First-principles data

| formula | symmetry | case | theory | remark | Bader charge on Ba for defect charge state q = +1 [e] |
|---|---|---|---|---|---|
| InAl3As4 | P-43m | Ba on Al's site, an ordered alloy | r2SCAN | this charge state isn't settled | 1.31 |